Simulation summary

1. cubic Cs2Se (Fm-3m, no. 225): HSE calculated least direct gap 3.17 eV
2. orthorhombic Li2MnGeO4 (Pmn21, no. 31): r²SCAN+U calculated least direct gap 3.02 eV